Calculations on an isolated slab with 8 metal-atom layers built from bulk ferroelectric Pca21 ZrO<sub>2</sub> in the (111) orientation (polar axis c, with 4 × (O replaced by 2 F) on each face per 46 Å² cell) with LDA on r2SCAN+rVV10 geometries (remark: not checked against measurements; includes the effect of the field from its faces' net charge) yield an excess energy per surface area (mean of both faces, relative to the crystal and free HF and H2O at 0 K) of -0.936 J/m², an energy relative to the bulk monoclinic (P21/c) phase and free HF and H2O at 0 K of -127.1 meV per cation and an energy change from the bare film (per O replaced by 2 F, taking up HF and giving off H2O, negative if favorable) of -1.830 eV.